According to DFT-HSE06, a sulfur–vacancy defect pair (SO–VO) in baddeleyite-type HfO₂ (charge -1, spin 1/2, on the O site with 3 Hf at a mean 2.08 Å and the O site with 3 Hf at a mean 2.08 Å, about C1 symmetry, nucleus: Hf with 6 O at 2.04 to 2.31 Å and 1 S at 2.40 Å, 4.46 Å from the atom with the most spin) (remark: hardly checked against measurements for such a metal; this charge is never the stable one; the orbital term is left out, and may be large; the isotropic part lacks core polarization) has a ¹⁷⁷Hf HFC principal value A_ii (lowest in magnitude) of 22.2 MHz, a principal component of A(¹⁷⁷Hf) with the second-largest magnitude of 22.9 MHz and a hafnium-177 hyperfine interaction tensor eigenvalue farthest from zero of 26.5 MHz.

According to DFT-HSE06, an aluminum–nitrogen defect pair (AlZr–NO) in ordered Hf₀.₅Zr₀.₅O₂ (Pc) (polar orthorhombic phase, Hf and Zr in alternate (001) planes, charge +3, spin 1/2, on the O site with 1 Hf and 2 Zr at a mean 2.11 Å, about C1 symmetry, nucleus: Hf with 7 O at 2.06 to 2.30 Å, 3.1 Å from the atom with the most spin) (remark: the isotropic part lacks core polarization) has a ¹⁷⁷Hf HFC principal value A_ii (lowest in magnitude) of 17.0 MHz, a principal component of A(¹⁷⁷Hf) with the second-largest magnitude of 17.2 MHz and a hafnium-177 hyperfine interaction tensor eigenvalue farthest from zero of 25.5 MHz.